First-principles data

| Crystal | Space group | Theory | Reflectance at 450 nm [%] | Reflectance at 550 nm [%] | Reflectance at 633 nm [%] | Reflectance at 650 nm [%] |
|---|---|---|---|---|---|---|
| AgSe2 | Pa-3 | r2SCAN | 26 | 21 | 13 | 11 |
| AuF (gold(I) fluoride) | P2_1/m | r2SCAN+rVV10 | 32 | 35 | 35 | 35 |
| PtAlO2 | P6_3/mmc | r2SCAN | 32 | 28 | 40 | 42 |
| Ba2LaIn3 | Cmmm | r2SCAN | 56 | 64 | 63 | 63 |
| Hf3CN2 | P-3m1 | r2SCAN | 16 | 68 | 88 | 90 |
| V4Mn5Fe | P4/mmm | r2SCAN | 49 | 47 | 46 | 47 |
| YHf2Ga4 | I4/mmm | r2SCAN | 50 | 47 | 44 | 46 |
| Ca3PtSn5 | P-62m | r2SCAN | 58 | 57 | 58 | 58 |
| Ni2NbAl | P6_3/mmc | r2SCAN | 54 | 60 | 58 | 57 |
| La5Pd2Au5 | C2/m | r2SCAN | 37 | 47 | 57 | 59 |
| LaAl6 | P4/nbm | r2SCAN | 73 | 65 | 63 | 63 |
| PuTe (plutonium monotelluride) | Fm-3m | r2SCAN+rVV10 | 23 | 21 | 27 | 29 |
| Hf2TlC | P6_3/mmc | r2SCAN | 48 | 53 | 52 | 52 |
| Nb5Mo4Rh | P4/mmm | r2SCAN | 56 | 60 | 65 | 66 |
| Y2SiAs | Cmcm | r2SCAN | 40 | 38 | 33 | 35 |
| Ta4Ru5Rh | C2/m | r2SCAN | 58 | 57 | 56 | 56 |